DFT results

| Compound | System | Functional | Remark | Ru 3d5/2 core-level binding energy (CLBE, Fermi-level reference, aligned to one measured peak) [eV] | XPS chemical shift of Ru 3d5/2 from the substrate component [eV] |
|---|---|---|---|---|---|
| Ru(0001)-(2×2) with 0.25 ML of O in hcp sites | surface Ru atom (bonded to O and 9 Ru, and to Cl of the adsorbate; 1.1 Å below the adsorbate-free surface's top heavy atom; one of 2 alike) beside intact adsorbed MoOCl4, coverage 0.99 per nm² | RPBE ΔSCF on r2SCAN+rVV10 geometries | its lab check passed, but had no case like this; at best metastable, as a reacted form is lower | 280.14 | 0.14 |